DFT results

the gas-phase oxidative addition Ir(acac)(CO) + PH3 → IrH(acac)(PH2)(CO), acac: acetylacetonate by ωB97X-D3(BJ) → P-H distance (broken bond, in the product) 2.22 Å, P-H Mayer bond order (broken bond, in the product) 0.15, Ir-P distance (new bond in the product) 2.31 Å, Ir-P Mayer bond order (new bond in the product) 1.05, Ir-H distance (new bond in the product) 1.55 Å, Ir-H Mayer bond order (new bond in the product) 0.84